DFT results

Formula; Symmetry; System; Functional; Remark; Highest optical phonon frequency at Γ [cm^-1]
TaWSe3Te; P3m1; +3% shear strain between [0001] and [1-100]; rVV10; without LO-TO splitting; 273
hexagonal CaAuSb; P63mc, #186; -; BEEF-vdW; without LO-TO splitting; 195
tetragonal Mg2Zn3S4Se; I-4m2, #119; -; PBEsol; without LO-TO splitting; 395
monoclinic CdSbP; C2, #5; +1% uniaxial strain along [100]; r2SCAN; without LO-TO splitting; 419